chlorine incorporated in place of oxygen in an amorphous In-Zn-O network (In-to-Zn ratio of 2 to 1) (at an O site originally bonded to Zn at 2.07 Å, Zn at 2.10 Å, In at 2.17 Å, In at 2.32 Å, Fermi level at the conduction band minimum, against ½Cl2 and ½O2) was studied in HSE06 (relaxed in HSE06) (remark: a learned potential made the glass; not checked against measurements; one site in one model; includes a lasting rearrangement of the glass), where its E^f (q = -1) equals 3.66 eV. Within r2SCAN+rVV10//rev-vdW-DF2, Ru(CH2C(CH)CH2)(CO)3 adsorbed on Ru(0001) precovered with 12.6 O per nm² (1.59 nm² cell) (remark: the same calculation in rev-vdW-DF2 missed its lab check on clean surfaces) is found to have a formation energy relative to Ru(s), CH₄(g), H₂O(g) and H₂(g) of 11.62 eV. Within HSE06, oxygen interstitial (O_i) in amorphous In-Ga oxide with In:Ga = 2:1 (at a site where it rests at charge 0 as a peroxide ion, with O bonded to In at 2.26 Å, In at 2.35 Å, and O bonded to Ga at 1.93 Å, In at 2.21 Å, In at 2.40 Å, Fermi level at the conduction band minimum, against ½O2) (remark: a learned potential made the glass; not checked against measurements, and a related check on crystals missed; a single hole may be bound too weakly; one site in one model) is found to have an E^f (q = -1) of 0.20 eV. SiF₃/Mo₅Si₃(110) (Si-terminated) was studied in rev-vdW-DF2 (remark: this method missed its lab check), where its formation energy w.r.t. HF(g) + SiH₄(g) + H₂(g) equals -4.69 eV. SiH₂OC(CH₃)(CHC(CH₃)(O)) on Co(0001) was studied in r2SCAN+rVV10//rev-vdW-DF2 (remark: the same calculation in rev-vdW-DF2 missed its lab check), where its formation energy w.r.t. CH₄(g) + H₂O(g) + SiH₄(g) + H₂(g) equals 2.93 eV. Neutral V(N) in HfN [Fm3̄m, no. 225] was studied in PBEsol on r2SCAN geometries (remark: not checked against measurements), where its formation energy referenced to N₂ equals 3.40 eV. a-InGaZnO (In:Ga:Zn = 4:2:3) with one O atom replaced by N (at an O site originally bonded to Zn at 1.94 Å, In at 2.12 Å, In at 2.24 Å, In at 2.28 Å, Fermi level at the conduction band minimum, against ½N2 and ½O2) was studied in HISS (remark: a learned potential made the glass; not checked against measurements, and a related check on crystals missed; a single hole may be bound too weakly; one site in one model), where its E^f (q = 0) equals 4.89 eV. Within optB88-vdW//rev-vdW-DF2, Mo(CO)5 adsorbed on Mo(321) (remark: the same calculation in rev-vdW-DF2 missed its lab check) is found to have a formation energy relative to Mo(s), CH₄(g), H₂O(g) and H₂(g) of 4.28 eV.